First-principles data

InGaZnO4 (amorphous, quench rate = 270 K/ps), In atom (bonded to 5 O at 2.04 to 2.25 Å), quenched structure 1, no defects / LAK on r2SCAN geometries (remark: such values missed their lab check, which had only other elements; a learned potential made the glass) / quadrupole coupling C_Q of ¹¹⁵In -229 MHz